Formula	Case	Functional	Remark	Dissociation energy D_0 [eV]
gas-phase dissociation Hf(EtCp)(NMe2)3⁺ → Hf(NMe2)3 + EtCp⁺	-	ωB97M-V//ωB97X-D3(BJ)	not checked against measurements; a ground state's spin is unsure	5.70
gas-phase dissociation Pt(CO)2(CNMe)⁻ → Pt(CO)2 + CNMe⁻ (as loosely held pieces)	CNMe: methyl isocyanide	ωB97M-V//ωB97X-D3(BJ)	not checked against measurements	1.99
gas-phase dissociation AlMe2(PH3)⁺ → AlMe2 + PH3⁺	-	ωB97M-V//ωB97X-D3(BJ)	not checked against measurements	5.07
gas-phase dissociation SnCl4(PMe3)⁺ (in loosely held pieces) → SnCl3(PMe3) + Cl⁺	-	ωB97M-V//ωB97X-D3(BJ)	not checked against measurements	8.10
gas-phase dissociation Zn(acac)2⁻ → Zn(acac) + acac⁻	acac: acetylacetonato	ωB97M-V//ωB97X-D3(BJ)	not checked against measurements	1.59
reaction GeCl2(CO)⁺(g) → GeCl2⁺(g) + CO(g)	-	ωB97M-V//ωB97X-D3(BJ)	not checked against measurements	0.68
gas-phase dissociation SiH3(iPr-amd)⁻ → SiH2(iPr-amd) + H⁻	iPr-amd: N,N'-diisopropylacetamidinato	ωB97M-V//ωB97X-D3(BJ)	not checked against measurements; the ion is at best metastable; a dipole-bound anion wouldn't show in this basis	2.21
dissociation of gas-phase FeOF⁺ into FeF⁺ and O	-	ωB97M-V//ωB97X-D3(BJ)	not checked against measurements; unsure, as CCSD(T) disagrees; the double hybrid and the other functionals disagree; a ground state's spin is unsure	1.49